Calculated properties

| Crystal | Space group | System | Method | Result |
|---|---|---|---|---|
| SrHN | Cmcm | (001) surface, 10.8 Å film | DFT-PBEsol | theoretical smallest direct gap 1.475 eV |
| V3RhAu | I4mm | Ag at the Rh position, sublattice concentration 1/5 | DFT-PBEsol | density of states within about 0.4 eV of the Fermi level 0.884 states/eV per atom |
| Zr6InC | R-3 | (11-20) slab, 12.8 Å slab | hybrid DFT (HSE06) | work function 3.45 eV |
| ZrNbZn6 | P4/mmm | Mg substituting for Zn (next to 4 Nb and 8 Zn), 1 in 24 | DFT (r2SCAN) | density of states within about 0.4 eV of the Fermi level 0.495 states/eV per atom |